Calculated properties

| compound | symmetry | case | functional | remark | result |
|---|---|---|---|---|---|
| WMoTe4 | P21/m | - | RPBE | - | electronic DOS in a window of about ±0.4 eV centered on the Fermi energy 0.301 states/eV per atom |
| W3NbS4Te4 | Pm | +1.2% (010) biaxial strain | PBE+D3(BJ) | - | electronic DOS in a window of about ±0.4 eV centered on the Fermi energy 0.344 states/eV per atom; E(ε) − E(0) 1.737 meV per atom; mean in-plane stress (negative in compression) 0.993 GPa |
| Ta4GaTe4Se4 | F-43m | - | PBEsol | doubtful: the average over energy may be far from the value at the Fermi level itself, and can even change the other way | electronic DOS in a window of about ±0.4 eV centered on the Fermi energy 0.585 states/eV per atom |
| Pt10Zn3Sn3 | Amm2 | +2.4% (100) biaxial strain | rev-vdW-DF2 | - | electronic DOS in a window of about ±0.4 eV centered on the Fermi energy 0.316 states/eV per atom |
| Pb2CGe | P3m1 | - | optB88-vdW | - | electronic DOS in a window of about ±0.4 eV centered on the Fermi energy 0.317 states/eV per atom |
| YW6P4Cl4 | P-1 | under uniaxial strain of -2.4% in the [010] direction, other dimensions fixed | PBE | - | electronic DOS in a window of about ±0.4 eV centered on the Fermi energy 0.256 states/eV per atom; E(ε) − E(0) 6.413 meV per atom; σ (uniaxial, tension positive) -4.615 GPa |
| Ti3C2Ge | P63/mmc | - | PBEsol | doubtful: the average over energy may be far from the value at the Fermi level itself, and can even change the other way | electronic DOS in a window of about ±0.4 eV centered on the Fermi energy 0.309 states/eV per atom |
| Nb2TiHfO8 | Pmmm | - | PBEsol | - | electronic DOS in a window of about ±0.4 eV centered on the Fermi energy 0.428 states/eV per atom; spin polarization near the Fermi level 12.14 %; maximum site-projected spin moment 0.209 Bohr magnetons |
| SnFeGe | Ima2 | nonmagnetic calculation | PBE | doubtful | electronic DOS in a window of about ±0.4 eV centered on the Fermi energy 1.023 states/eV per atom |
| CaMg4Sc | R3m | - | PBE+U | - | electronic DOS in a window of about ±0.4 eV centered on the Fermi energy 0.957 states/eV per atom |
| CrTiHfN3 | P3m1 | - | PW91 | - | electronic DOS in a window of about ±0.4 eV centered on the Fermi energy 0.326 states/eV per atom; maximum site-projected spin moment 2.057 Bohr magnetons |
| simple cubic Ge | - | - | PW91 | - | electronic DOS in a window of about ±0.4 eV centered on the Fermi energy 0.489 states/eV per atom |
| RhPtCo3Al10 | Pm | - | r2SCAN | - | electronic DOS in a window of about ±0.4 eV centered on the Fermi energy 0.373 states/eV per atom |
| HfTiOs2As2 | Amm2 | +1% (100) biaxial strain | RPBE | doubtful: the average over energy may be far from the value at the Fermi level itself, and can even change the other way | electronic DOS in a window of about ±0.4 eV centered on the Fermi energy 0.579 states/eV per atom |
| CoNiSi4 | R-3m | - | PBE | - | electronic DOS in a window of about ±0.4 eV centered on the Fermi energy 0.220 states/eV per atom |
| Fe2Ga | Cmmm | at p = 3 GPa | PBEsol | - | electronic DOS in a window of about ±0.4 eV centered on the Fermi energy 0.875 states/eV per atom; maximum site-projected spin moment 1.901 Bohr magnetons |
| Hf4Ta2CN5 | P-3m1 | - | TPSS | - | electronic DOS in a window of about ±0.4 eV centered on the Fermi energy 0.235 states/eV per atom |
| AuSn2 | Pbca | - | PBE | - | electronic DOS in a window of about ±0.4 eV centered on the Fermi energy 0.395 states/eV per atom |
| Mo2Pt4NiSi5 | Pm | +2% uniaxial strain along [001] | r2SCAN | - | electronic DOS in a window of about ±0.4 eV centered on the Fermi energy 0.421 states/eV per atom; E(ε) − E(0) 3.351 meV per atom; σ (uniaxial, tension positive) 3.769 GPa |
| MnFe4B2P | I4/mcm | -1.5% (100) biaxial strain | PBEsol | - | electronic DOS in a window of about ±0.4 eV centered on the Fermi energy 0.870 states/eV per atom; spin polarization near the Fermi level -23.42 %; maximum site-projected spin moment 1.822 Bohr magnetons; E(ε) − E(0) 4.861 meV per atom; mean in-plane stress (negative in compression) -5.387 GPa |
| In2Al4N5Sb | P3m1 | at p = 1 GPa | PBE | - | electronic DOS in a window of about ±0.4 eV centered on the Fermi energy 0.112 states/eV per atom |
| Ru5CuAl6 | Cmmm | -3.6% [001] uniaxial strain | PW91 | - | electronic DOS in a window of about ±0.4 eV centered on the Fermi energy 0.493 states/eV per atom |
| CPb3 | Pm | - | PBE | - | electronic DOS in a window of about ±0.4 eV centered on the Fermi energy 0.376 states/eV per atom |
| WTiSi4 | Cmme | - | SCAN | - | electronic DOS in a window of about ±0.4 eV centered on the Fermi energy 0.309 states/eV per atom |